Crystal & Case & Functional & Remark & Result \\
\hline
N_O near the a-HfO2/a-InGa3Zn2O8 interface & 1.5 Å deep in the a-InGa3Zn2O8 layer measured from interface 1, bonded to 2 Ga and 1 Hf & HISS & one site in one model; a metastable level in HSE06; the glass itself may hold the carrier; a nearby site is lower; a lower state of another sort isn't counted; includes a wider rearrangement of the stack; not converged with the cell's size; an unsure charge correction; the same calculation in HSE06 missed its lab check & thermodynamic transition level ε(+3/+2) relative to the valence band maximum of amorphous InGa3Zn2O8 3.12 eV \\
interstitial O atom in the vicinity of the a-Al2O3/a-InGa3Zn2O8 interface & 0.9 Å into the amorphous InGa3Zn2O8 from interface 2, bonded to 1 Al + 1 Ga + 1 O at charge +2, bonded to 1 Ga + 1 In + 1 Zn at charge -2 & TASK & one site in one model; one charge is only metastable; the glass itself may hold the carrier; the defect moves or rebonds away from this site; the same calculation in HSE06 missed its lab check & thermodynamic transition level ε(+2/+1) relative to the valence band maximum of amorphous InGa3Zn2O8 -0.52 eV; thermodynamic transition level ε(+1/0) relative to the valence band maximum of amorphous InGa3Zn2O8 -0.06 eV \\